Computed values

SOGGA11 run on Hf₂NbNi₄Ge₄ (Immm) finished: electronic density of states near the Fermi level (within about 0.4 eV) = 0.506 states/eV per atom
rev-vdW-DF2 run on InSbSSe2 (P3m1), -1% uniaxial strain along [11-20] finished: reciprocal of the direction-averaged inverse hole effective mass = 0.433 m_e, 50th-percentile optical transition energy = 2.871 eV, E_strained − E_unstrained = 0.479 meV/atom, uniaxial normal stress (compression negative) = -0.574 GPa
r2SCAN meta-GGA run on Cd₂GeS₄ (I4̄2m) finished: Debye temperature from elastic constants = 214.6 K
SevenNet-l3i5 (machine-learned potential) run on HfZrCo₂Pt₂Zn₂ (P4̄m2) finished: B0 = 155 GPa
GGA-PBEsol run on Ta₂Co₃NiSi₄ (P4̄m2) finished: B0 = 227 GPa
LAK run on Zn₂Bi₂O₇ (C2/m) finished: theoretical band gap Eg = 0.2 eV
r2SCAN meta-GGA run on Sn (C2/m) finished: density = 5.207 g cm⁻³, mean nearest-neighbour (NN) spacing = 2.824 Å, unit cell dimension a = 12.90 Å, b-axis lattice constant = 4.646 Å, lattice parameter c = 7.895 Å, interaxial angle β in the conventional cell = 106.3 degrees [experimental value: Sn (β (white), I41/amd): density = 7290 kg/m³ (293 K)]
vdW-DF-cx run on Rh₄AuIn₃ (P4/mmm) finished: electronic density of states near the Fermi level (within about 0.2 eV) = 0.554 states/eV per atom